Calculated properties

[PET-MAD-S 1.6 (machine-learned potential)] NaCuZrTe3 (sodium copper zirconium telluride) (space group Pnma, orthorhombic), (001) facet, 10.8 Å slab: surface energy = 0.28 J/m²
[rigid-ion Morse (force field)] Ti2SnO6 (space group P-31m), (10-11) surface, 12.4 Å film (remark: doubtful: the cell isn't fully relaxed): surface energy = 1.59 J/m²
[PBEsol] CaNi4Sn6 intermetallic (space group I-42m, tetragonal), (001) facet, 4.7 Å slab: surface energy = 0.94 J/m²
[HSE06] PtSbSe (010) (space group Pmn2_1, orthorhombic), 10.3 Å slab (remark: doubtful: it includes the strain energy of another functional's geometry): surface energy = 1.29 J/m²
[PET-OMat-S (machine-learned potential)] YScCu intermetallic (space group I4mm, tetragonal), (110) facet, 14.1 Å slab: surface energy = 0.88 J/m²
[r2SCAN+rVV10] beryllium hydride (BeH2) (space group I-42d, tetragonal), (110) facet, 5.6 Å slab: surface energy = 1.04 J/m²
[MS0] PdAgO2 (space group C2/m), (100) surface, 11.5 Å film (remark: doubtful: it includes the strain energy of another functional's geometry): surface energy = 1.02 J/m²
[LDA] InAl4N2P3 (space group R3m), (11-20) surface, 7.3 Å film (remark: doubtful: it includes the strain energy of another functional's geometry): surface energy = 0.81 J/m²
[MS-B86bl] MoIr3Al2 intermetallic (space group P4/mmm, tetragonal), (110) facet, 12.2 Å slab (remark: doubtful: it includes the strain energy of another functional's geometry): surface energy = 2.71 J/m²
[HSE06] Y2Se3 (space group C2/c), (010) surface, 12.0 Å film: surface energy = 0.42 J/m²
[PET-OMat-S (machine-learned potential)] Fe3SnGe (iron tin germanide) (space group R-3m, rhombohedral), (10-11) facet, 17.0 Å slab: surface energy = 1.11 J/m²
[PBEsol] Ag2ClF2 (001) (space group Fddd, orthorhombic), 7.1 Å slab: surface energy = 0.16 J/m²